Computed values

With DFT (PBEsol), we obtain for the (10-11) surface of Rb2HfCl6 (R-3) (11.6 Å film) an electron affinity of 2.71 eV. Calculations on Rh$_{2}$PdZn$_{3}$ (P4/mmm) with DFT (PBEsol) (remark: without LO-TO splitting) yield a top optical phonon of 232 cm-1. Calculations on the (110) surface of Ti$_{4}$CoZn$_{3}$ (P4/mmm) (4.3 Å thick film) with HSEsol yield a net moment of 0.50 μB/atom. Calculations on Ti$_{5}$Co$_{4}$Cu (P4/mmm) with r2SCAN+rVV10 yield a net moment of 0.27 μB/atom. With DFT (PBEsol), we obtain for a neutral Te-on-Pd antisite defect in Pd$_{2}$Te$_{3}$ (R-3m) (supercell size: 35 atoms) a density of states within about 0.4 eV of the Fermi level of 0.516 states/eV per atom. With rev-vdW-DF2, we obtain for the (11-20) surface of TaMo$_{5}$ (P-3m1) (8.9 Å thick film) a work function of 4.78 eV. With DFT (PBEsol), we obtain for Nb3VN5 (Cm) an energy of formation of -1.22 eV/atom. With DFT (r2SCAN), we obtain for the (110) surface of Rh$_{2}$Sn (Pnma) (10.0 Å thick film) a surface energy of 1.73 J/m2. With DFT (PBEsol), we obtain for a vanadium dopant on a Nb site (6-fold site) in hexagonal perovskite Ba$_{5}$Nb$_{4}$O$_{15}$ (1 of 4 replaced) a substitution energy of 1.95 eV. Calculations on CdZn$_{2}$STe$_{2}$ (I-4m2) with Stillinger-Weber (force field) yield a shear modulus (Hill average) of 24.57 GPa, a Young's modulus (Hill average) of 65.22 GPa, an elastic constant C11 of 94.12 GPa, an elastic constant C12 of 42.90 GPa, an elastic constant C13 of 51.50 GPa and an elastic constant C33 of 86.33 GPa. Calculations on Li$_{14}$MnCuO$_{9}$ (P3) with HSE12s (remark: doubtful) yield a calculated band gap of 1.60 eV. With PET-OMAD-S (machine-learned potential), we obtain for the (111) surface of Hf$_{3}$Si (Pm-3m) (4.9 Å thick film) a surface energy of 1.70 J/m2. Calculations on the (11-20) surface of PtFeO$_{2}$ (R-3m) (8.3 Å thick film) with WC yield a work function of 4.45 eV. With GAM, we obtain for a neutral Cu-site vacancy (site 2 of 3) in Cu$_{2}$O$_{3}$ (dicopper trioxide) (Cmmm) (supercell size: 30 atoms) a density of states within about 0.4 eV of the Fermi level of 0.595 states/eV per atom, a spin polarisation near the Fermi level of -2.94 %, a net spin moment of the cell of 8.051 μB and a largest spin moment on one atom of 0.625 μB. Calculations on In$_{3}$GaAs$_{3}$Sb (Pmm2) with DFT (r2SCAN) yield a lattice constant a of 4.314 Å, a lattice constant b of 8.678 Å and a lattice constant c of 6.094 Å. Calculations on the (10-10) surface of W5Mo3 (R32) (4.1 Å film) with EAM (force field) yield a surface energy of 2.46 J/m2.